First-principles data

## MgO4Zn3 [Pmn2_1, no. 31], carriers: both
DFT-HSE06 results
remark: or more
least vertical distance from the electrons' band to the next, near its edge, in HSE06: 3 eV

## cubic spinel zinc gallate
DFT-HSE06 results
remark: or more
least vertical distance from the electrons' band to the next, near its edge, in HSE06: 3 eV